Simulation summary

r2SCAN on HSE06 geometries predicts that Mn on Ga's site next to P on N's site in wurtzite GaN (space group P63mc) (charge +2, spin 1, about C3v symmetry, nucleus: Ga with 4 N at 1.93 to 1.95 Å, 5.77 Å from the atom with the most spin, mean of 6 alike) (remark: the isotropic part lacks core polarization; in a test radical the isotropic part was over 25% off the all-electron value) has an isotropic ⁶⁹Ga hyperfine coupling a of 2.19 MHz and an axial ⁶⁹Ga hyperfine coupling b (A∥ = a + 2b) of 0.20 MHz. DD-RSH-CAM predicts that Hf at the Cd position in Mg3CdTe4 (magnesium cadmium telluride) (space group P-43m) (an ordered alloy) (remark: spin-orbit coupling matters here, and is left out; less sure for a partly filled d or f shell) has a transition level above valence band (+2/+1) of 1.62 eV, a transition level below conduction band (+2/+1) of 1.74 eV, a transition level above valence band (+1/0) of 2.58 eV and a transition level below conduction band (+1/0) of 0.77 eV. transition-state theory with Eckart tunneling on ωB97M-V//ωB97X-D3(BJ) predicts that the O-transfer channel of the gas-phase Pt(CH3)2(CO)2 + N2O reaction leading to PtO(CH3)2(CO)2 + N2 (remark: this method missed its lab check on rates; a far lower saddle may exist) has a log10 of the reaction probability per collision (100 °C, high-pressure limit) of -33.4, a log10 of the reaction probability per collision (200 °C, high-pressure limit) of -27.1, a log10 of the reaction probability per collision (300 °C, high-pressure limit) of -23.0 and a log10 of the reaction probability per collision (400 °C, high-pressure limit) of -20.0. r2SCAN on HSE06 geometries predicts that F on O's site next to a vacancy of O in rutile GeO2 (space group P42/mnm) (charge 0, spin 1/2, about C2v symmetry, nucleus: O with 3 Ge at 1.87 to 1.92 Å, 3.48 Å from the atom with the most spin, mean of 4 alike) has a quadrupole coupling eQVzz/h of ¹⁷O of 7.79 MHz and a net spin on the atom (in its Voronoi cell) of 0.001 electrons.